Simulation summary

When monoclinic GaVO4 (C2/m) is calculated with PBEsol, the orientationally averaged electronic relative permittivity ε_r,∞ is 5.628 and the static refractive index n(0) averaged over directions is 2.372.
When monoclinic Cu3In2RhO6 (C2/m) is calculated with PBEsol (remark: doubtful), the orientationally averaged electronic relative permittivity ε_r,∞ is 7.170 and the static refractive index n(0) averaged over directions is 2.678.